DFT results

formula  space group  system  theory  remark  result
HfO2 on Al2O3 (both amorphous)  -  O atom (bonded to 3 Hf at 2.03 to 2.24 Å; 1.8 Å from the defect's centre; 2.5 Å into the amorphous HfO2 from the interface) at an O vacancy (charge +1; spin moment 1 μB; 4.1 Å into the amorphous HfO2 from the interface) in a stack  HSE06  one small model of the interface; includes a wider rearrangement of the stack  IAO atomic charge of oxygen in the electronic ground state -0.76 e
Mo(CO)5 adsorbate on Mo(321)  -  -  rev-vdW-DF2  -  nearest-neighbor distance from adsorbate Mo to surface Mo 2.79 Å; d_min(C–Mo), adsorbate C to surface Mo 2.17 Å; d_min(O–Mo), adsorbate O to surface Mo 2.12 Å; maximum Mo–C bond distance in the adsorbate 2.21 Å; maximum C–O bond distance in the adsorbate 1.42 Å
gas-phase reaction Ag(iPr-fmd) → Ag + iPr-fmd  -  iPr-fmd: N,N'-diisopropylformamidinato  a collision-limit estimate on r2SCAN-D4//PBE0-D3(BJ)  not checked against measurements  log₁₀ of the upper-bound high-pressure-limit rate coefficient in s⁻¹ at 200 °C -3.7; log₁₀ of the upper-bound high-pressure-limit rate coefficient in s⁻¹ at 300 °C 0.0; log₁₀ of the upper-bound high-pressure-limit rate coefficient in s⁻¹ at 400 °C 2.6
SiH3SiH2(ads) on O-precovered Ru(0001) with an O areal density of 11.8 × 10^14 cm⁻²  -  cell cross-section 1.02 nm^2  r2SCAN+rVV10//rev-vdW-DF2  the same calculation in rev-vdW-DF2 missed its lab check on clean surfaces  formation energy referenced to gas-phase SiH4 and H2 -1.22 eV
interstitial O2 in an amorphous In–Ga–Zn oxide with atomic ratio In:Ga:Zn = 1:3:6  -  averaged over sites bordering voids  HSE06 (relaxed in HSE06)  a learned potential made the glass; not checked against measurements, and a related check on crystals missed  (−2/0) thermodynamic transition level below the conduction band edge 0.75 eV; (−1/0) thermodynamic transition level below the conduction band edge 0.78 eV; (−2/−1) thermodynamic transition level below the conduction band edge 0.72 eV
silicon (Si)  -  Bi_Si center, ground-state configuration in each charge state  DD-r2SCAN  -  isotropic elastic dipole in charge state +1 with the Fermi level at the VBM (positive for lattice expansion) 9.6 eV
ordered Hf0.5Zr0.5O2  Pc  V_O center, on the O sublattice with 2 Hf and 2 Zr neighbours, average bond length 2.19 Å, total magnetization 1 μB for q = +1 and 0 μB for q = 0, in a metastable structure at q = +1  HSE06  the host also self-traps holes; such barriers missed their lab check, and real ones can be far lower  classical barrier for hole capture at charge state 0 (configuration-coordinate diagram) 2.25 eV; non-radiative hole-capture barrier by Marcus theory, starting from charge state 0 2.12 eV
bare InP(110)  -  C atom (bonded to 2 H, O and C) of intact adsorbed EtOH, coverage 0.68 per nm²  HSE06 ΔSCF on r2SCAN+rVV10 geometries  not checked against measurements  core-level C 1s binding-energy shift (relative to C bonded to 2 H, O and C in gaseous EtOH) -0.55 eV
titanium nitride (TiN)  Fm-3m  randomly distributed N vacancies, N-site fraction 6%, overall site fraction 2.9/100  r2SCAN on PBEsol geometries  -  approximate Ti share of the projected DOS at the Fermi level 90 %; approximate N share of the projected DOS at the Fermi level 10 %
3-layer stack of MoSi2N4 in AbBcBbA BcCaCcB CaAbAaC stacking  -  site order: bottom to top, uppercase = anion  rev-vdW-DF2  not checked against measurements  distance between neighboring atomic planes at the interface of layers 1 and 2 from the bottom 2.995 Å; distance between neighboring atomic planes at the interface of layers 2 and 3 from the bottom 2.995 Å
the gas-phase dissociative electron attachment e⁻ + CoCl2(OMe2) → CoCl(OMe2) + Cl⁻  -  -  PBE0-D3(BJ)//ωB97X-D3(BJ)  not checked against measurements  thermochemical threshold E_th(0 K) 0.35 eV
NH3 adsorbed on H-terminated 4H-SiC(000-1), with one H on each top C atom  -  molecular adsorption, coverage 1.02 nm⁻²  RPA@PBEsol//r2SCAN+rVV10  not checked against measurements  energy of adsorption, negative when adsorption is favorable -0.08 eV
gaseous SiMe(NH2)  -  name: amido(methyl)silicon  ωB97X-D3(BJ)  -  E_ZPE 1.708 eV; smallest harmonic wavenumber 55 cm⁻¹; harmonic wavenumber of the highest-frequency mode 3687 cm⁻¹
amorphous form of InGaZnO4  -  O atom (bonded to 1 In, 1 Ga and 3 Zn; 2.61 Å from the defect) at an O vacancy holding two H (charge 0; as two H on metals; the missing O was bonded to 1 Ga and 3 Zn; nearest metals Zn at 1.7 Å, Zn at 1.9 Å, Zn at 2.5 Å, Ga at 3.1 Å and In at 3.4 Å)  LAK on r2SCAN geometries  such values missed their lab check; a learned potential made the glass; the sign means little, as η is near 1  oxygen-17 quadrupolar coupling C_Q -2.22 MHz
reaction Al(CH3)2Cl* + TiI4* → Al(CH3)2ClI* + TiI3* on the Al-terminated Al3Ti(110) surface  -  -  harmonic transition-state theory on optB88-vdW//rev-vdW-DF2  the same calculation in rev-vdW-DF2 missed its lab check on barriers; an adsorbate has partly split; close to its periodic image, so may depend on the cell's size; only an estimate, as no saddle converged  log10 of the forward reaction rate per site in s⁻¹ at unit coverages and 200 °C 9.6; log10 of the forward reaction rate per site in s⁻¹ at unit coverages and 300 °C 10.0; log10 of the forward reaction rate per site in s⁻¹ at unit coverages and 400 °C 10.3
2H-WSe2  P63/mmc  Cl on Se's site next to interstitial H, 2H polytype, at the measured lattice, charge 0, atom: W with 1 H at 1.62 Å and 5 Se at 2.49 to 2.52 Å, 1.6 Å from the defect  r2SCAN  -  ground-state partial charge on tungsten from Bader analysis 1.08 e; Δq_Bader(W) relative to the pristine bulk 0.00 e